CaY2AlN [P4/mmm] was studied in DFT (r2SCAN), where its electrons per atom (filled shells, Y 4d) equals 1.8, its band centre from the Fermi level (filled shells, Y 4d) equals -1.94 eV, its electrons per atom (filled shells, Al 3p) equals 2.9, its band centre from the Fermi level (filled shells, Al 3p) equals -1.03 eV, its electrons per atom (filled shells, N 2p) equals 4.4 and its band centre from the Fermi level (filled shells, N 2p) equals -3.14 eV.
BaPd2Ge2 [P4/nmm] was studied in DFT (r2SCAN), where its electrons per atom (filled shells, Ge 4p) equals 3.0 and its band centre from the Fermi level (filled shells, Ge 4p) equals -2.77 eV.